Q: What does DFT-LDA give for a sheet of HfSSe?
A: The calculated largest gap near EF is 0.545 eV and the calculated ε(lowest unoccupied) − ε(highest occupied) is 0.545 eV.

Task: estimate the GGA-PBEsol result for Mg8ZnCdO10 (space group C2/m).
Answer: hole conductivity effective mass (directional harmonic mean) 2.071 m0